LDA on r2SCAN+rVV10 geometries predicts that a t-HfO2 (101) slab in vacuum (P42/nmc, 5 cation layers) (indexing cell 3.6 Å × 3.6 Å × 5.2 Å, H2O uptake of 3 per 45 Å² per side) (remark: not checked against measurements; it may have no barrier to the lower form; only metastable) has an energy relative to the bulk monoclinic (P21/c) phase and free H2O at 0 K of 53.3 meV per cation.

PBEsol on r2SCAN+rVV10 geometries gives a free-standing (011) film of 8 cation layers cut from monoclinic (P21/c) Hf0.5Zr0.5O2 (Hf and Zr in alternate planes, with 1 H2O taken up on each face per 38 Å² cell) (remark: not checked against measurements) an energy relative to the bulk monoclinic (P21/c) phase and free H2O at 0 K of 197.8 meV per cation.